We ran PET-OMat-S (machine-learned potential) on Sc3Rh2 (space group P-3m1, no. 164) and found that its minimum optical phonon frequency ω_min at the Γ point (imaginary modes negative) is 125.1 1/cm.
We ran DFT-r2SCAN on rock salt strontium oxide (uniaxially strained by +2.25% along [001]) and found that its minimum optical phonon frequency ω_min at the Γ point (imaginary modes negative) is 163.8 1/cm.